Simulation summary

According to HSE, InAl2Ga2BP6 [#8] has an energy of mixing ΔE_mix (reference states: InGa4BP6 and InAl4BP6, both in space group Cm) of -0.615 meV per atom.